Simulation summary

| Compound | Space group | System | expt. | Theory | Remark | Result |
|---|---|---|---|---|---|---|
| Ag1 As1 Cu2 S4 | No. 121 | - | - | r²SCAN | - | lattice parameter a 5.530 Å; length of lattice vector c 10.18 Å; density 4.676 g cm⁻³; average nearest-neighbor distance ⟨dNN⟩ 2.287 Å |
| Ge1 Ni4 Y1 | No. 65 | - | - | MS1 | - | heat of formation -0.51 eV/atom |
| Hg1 Mg1 S2 | No. 31 | - | - | r²SCAN+SOC | doubtful | harmonic average of the effective mass of holes over crystal directions 0.670 m_e |
| alpha-NaBH4 | No. 216 | - | a = 6.148 Å (cubic F-43m, above 190 K); NaBH4 (phase not stated): density 1.07 g/cm³ (298 K, cubic crystals) | HSE | - | density 1.114 g cm⁻³; average nearest-neighbor distance ⟨dNN⟩ 1.440 Å; lattice parameter a 6.088 Å; average Na-site bond length (12 nearest neighbors) 2.543 Å |
| Ac1 K1 Se2 | No. 166 | - | - | HSE | - | calculated electronic band gap 3.32 eV |
| Ag1 Ca1 Si2 Zn1 | No. 119 | biaxial ε∥ = +1.5%, (001) plane | - | OFR2 | - | density of states within about 0.2 eV of the Fermi energy 0.209 states/eV per atom; strain energy per atom 3.177 meV/atom; mean biaxial stress (tension positive) 2.158 GPa |
| Al1 C1 Nb1 Sc2 | No. 123 | - | - | r²SCAN | - | heat of formation -0.57 eV/atom |
| Ag1 B1 C4 N4 | No. 215 | - | - | HSE | - | calculated electronic band gap 5.99 eV |
| S2 Te2 Ti1 W1 | No. 187 | +2% strain along [11-20], no Poisson relaxation | - | r²SCAN+rVV10 | - | wavenumber of the lowest-lying optical phonon at the Brillouin zone centre (negative if imaginary) 26.74 1/cm |
| Ca2 F1 Sb1 | No. 59 | - | - | GGA-PBEsol | - | transverse elastic wave velocity in the polycrystal 2.604 km s⁻¹; θD from the mean sound velocity 296.3 K |
| Nb2TaMo4 | R3m | - | - | r²SCAN | - | ab-plane electron-phonon resistivity at 300 K 6.066 μΩ-cm; ρc (phonon-limited, 300 K) 6.968 μΩ-cm; λe-ph 0.259; electronic mean free path at T = 300 K 15.31 nm |
| Cu3 Pd1 | No. 139 | - | - | r²SCAN+SOC | - | density of states within about 0.2 eV of the Fermi energy 0.317 states/eV per atom; average vF 8.254 10⁵ m/s |